Calculated properties

At the HSE06 level, the (110) InAlAsSb surface in Pmn21 (slab thickness = 11.2 Å) shows an avg. NN distance rNN of 2.536 Å, a separation of the film's two opposite outermost atomic planes of 9.479 Å and a shortest interatomic distance of 2.428 Å.
At the HSE06 level, the (11-20) Ga4AlAs4Sb surface in R3m (slab thickness = 8.1 Å) shows an avg. NN distance rNN of 2.461 Å, a separation of the film's two opposite outermost atomic planes of 7.254 Å and a shortest interatomic distance of 2.426 Å.
According to r²SCAN, the (010) Sr2Ir2CuSi3 surface in Amm2 (slab thickness = 8.4 Å) has an avg. NN distance rNN of 2.548 Å, a separation of the film's two opposite outermost atomic planes of 7.047 Å and a shortest interatomic distance of 2.326 Å.
According to r²SCAN, the (110) surface of TiRuRhIn in F-43m (8.8 Å film) has an avg. NN distance rNN of 2.564 Å, a separation of the film's two opposite outermost atomic planes of 7.400 Å and a shortest interatomic distance of 2.488 Å.
According to HSE06+D3, a sheet of TeSe2 in R-3m (1 layer) has an avg. NN distance rNN of 2.789 Å, a height difference Δz between the highest and lowest atoms of 3.273 Å and a lattice parameter along the a axis of 3.912 Å.
According to GGA-PBEsol, the (100) VGe2 surface in I4/mmm (slab thickness = 9.7 Å) has an avg. NN distance rNN of 2.555 Å, a separation of the film's two opposite outermost atomic planes of 8.331 Å and a shortest interatomic distance of 2.479 Å.
According to r²SCAN, the (101) Sc5RhAg4 surface in P4/mmm (slab thickness = 13.0 Å) has an avg. NN distance rNN of 2.814 Å, a separation of the film's two opposite outermost atomic planes of 12.64 Å and a shortest interatomic distance of 2.524 Å.
At the r²SCAN level, the (010) surface of Sr2CaAu in Pnma (20.6 Å film) shows an avg. NN distance rNN of 3.112 Å, a separation of the film's two opposite outermost atomic planes of 19.46 Å and a shortest interatomic distance of 2.986 Å.
According to r²SCAN, the (10-11) MgNi6Ge6 surface in P6/mmm (slab thickness = 7.6 Å) has an avg. NN distance rNN of 2.410 Å, a separation of the film's two opposite outermost atomic planes of 6.438 Å and a shortest interatomic distance of 2.325 Å.
At the r2SCAN+D3(BJ) level, a two-dimensional (2D) nanosheet of 1T-TaTe2 in P-3m1 (4-layer) shows an avg. NN distance rNN of 2.788 Å, a height difference Δz between the highest and lowest atoms of 24.32 Å and a mean interlayer distance of 6.904 Å.
According to r²SCAN, the (001) YFeAl4 surface in Pmma (slab thickness = 6.7 Å) has an avg. NN distance rNN of 2.537 Å, a separation of the film's two opposite outermost atomic planes of 4.866 Å and a shortest interatomic distance of 2.311 Å.
At the GGA-PBEsol level, the (001) Y3Fe4Ga4 surface in I-43m (slab thickness = 10.9 Å) (remark: doubtful) shows an avg. NN distance rNN of 2.487 Å, a separation of the film's two opposite outermost atomic planes of 9.993 Å and a shortest interatomic distance of 2.194 Å.
According to r²SCAN, the (100) Sc4RuCo surface in I422 (slab thickness = 15.6 Å) has an avg. NN distance rNN of 2.557 Å, a separation of the film's two opposite outermost atomic planes of 14.71 Å and a shortest interatomic distance of 2.372 Å.
According to r²SCAN, the (010) Y6Zn5Al surface in Cmmm (slab thickness = 15.0 Å) has an avg. NN distance rNN of 3.053 Å, a separation of the film's two opposite outermost atomic planes of 12.62 Å and a shortest interatomic distance of 3.021 Å.
At the GGA-PBEsol level, the (100) Mn2FeCo surface in I4/mmm (slab thickness = 3.4 Å) shows an avg. NN distance rNN of 2.307 Å, a separation of the film's two opposite outermost atomic planes of 2.306 Å and a shortest interatomic distance of 2.226 Å.
At the GGA-PBEsol level, a (100) thin film of TiPt8 (t ≈ 8 Å, outermost Pt atoms replaced with Rh) shows an avg. NN distance rNN of 2.615 Å, a height difference Δz between the highest and lowest atoms of 6.634 Å and a distance from a substituted site to the nearest host atom in the film of 2.571 Å.
According to HSE06, the (010) CdHg2Zn2Te5 surface in R3m (slab thickness = 4.5 Å) has an avg. NN distance rNN of 2.657 Å, a separation of the film's two opposite outermost atomic planes of 2.932 Å and a shortest interatomic distance of 2.582 Å.
According to r²SCAN, the (101) surface of Nb2Co2In in P4/mbm (5.6 Å film) has an avg. NN distance rNN of 2.424 Å, a separation of the film's two opposite outermost atomic planes of 4.535 Å and a shortest interatomic distance of 2.332 Å.
At the r²SCAN level, the (110) CaZrIr2 surface in P4/mmm (slab thickness = 4.5 Å) shows an avg. NN distance rNN of 2.729 Å, a separation of the film's two opposite outermost atomic planes of 2.724 Å and a shortest interatomic distance of 2.609 Å.
According to r²SCAN, the (11-20) YPt2Ge surface in P63/mmc (slab thickness = 10.8 Å) has an avg. NN distance rNN of 2.635 Å, a separation of the film's two opposite outermost atomic planes of 8.638 Å and a shortest interatomic distance of 2.515 Å.
According to r²SCAN, the (001) Ca3Cu4Ga4 surface in I-43m (slab thickness = 11.1 Å) has an avg. NN distance rNN of 2.548 Å, a separation of the film's two opposite outermost atomic planes of 10.18 Å and a shortest interatomic distance of 2.309 Å.
At the GGA-PBEsol level, a (101) thin film of Co3Ni2Al5 (around 11 Å thick, {510} surface in the parent cubic setting, substitutional Cu on the outermost Al sites) shows an avg. NN distance rNN of 2.417 Å, a height difference Δz between the highest and lowest atoms of 10.31 Å and a distance from a substituted site to the nearest host atom in the film of 2.427 Å.
According to GGA-PBEsol, the (10-10) CoV surface in P63/mmc (slab thickness = 8.1 Å) has an avg. NN distance rNN of 2.355 Å, a separation of the film's two opposite outermost atomic planes of 6.934 Å and a shortest interatomic distance of 2.183 Å.
According to r²SCAN, the (001) LiRuO3 surface in P21/m (slab thickness = 14.2 Å) has an avg. NN distance rNN of 1.866 Å, a separation of the film's two opposite outermost atomic planes of 13.66 Å and a shortest interatomic distance of 1.784 Å.
At the GGA-PBEsol level, the (001) Nb6Mn5Ru surface in Immm (slab thickness = 12.9 Å) shows an avg. NN distance rNN of 2.559 Å, a separation of the film's two opposite outermost atomic planes of 10.90 Å and a shortest interatomic distance of 2.430 Å.
At the r²SCAN level, the (010) surface of FeIr5 in Cm (4.1 Å film) shows an avg. NN distance rNN of 2.474 Å, a separation of the film's two opposite outermost atomic planes of 2.549 Å and a shortest interatomic distance of 2.390 Å.
According to HSE06, the (001) ordered SrSe0.8Te0.2 surface in I4/m (slab thickness = 9.4 Å) has an avg. NN distance rNN of 3.112 Å, a separation of the film's two opposite outermost atomic planes of 6.784 Å and a shortest interatomic distance of 3.075 Å.
At the r²SCAN level, the (001) Nb5Ru6Pd surface in Immm (slab thickness = 6.4 Å) shows an avg. NN distance rNN of 2.623 Å, a separation of the film's two opposite outermost atomic planes of 4.595 Å and a shortest interatomic distance of 2.571 Å.
At the rev-vdW-DF2 level, a sheet of RuInI6 in C2 (1 layer) shows an avg. NN distance rNN of 2.729 Å, a height difference Δz between the highest and lowest atoms of 3.180 Å and a lattice parameter along the a axis of 7.128 Å.
At the HSE06 level, the (110) Pb3SnSe4 surface in P4/mmm (slab thickness = 15.1 Å) shows an avg. NN distance rNN of 2.922 Å, a separation of the film's two opposite outermost atomic planes of 12.21 Å and a shortest interatomic distance of 2.808 Å.
At the r²SCAN level, the (100) Cr3Rh4 surface in I4/mmm (slab thickness = 3.9 Å) shows an avg. NN distance rNN of 2.307 Å, a separation of the film's two opposite outermost atomic planes of 2.567 Å and a shortest interatomic distance of 1.763 Å.
According to r²SCAN, the (100) surface of LaSc2Ga4 in Immm (8.1 Å film) has an avg. NN distance rNN of 2.678 Å, a separation of the film's two opposite outermost atomic planes of 6.599 Å and a shortest interatomic distance of 2.410 Å.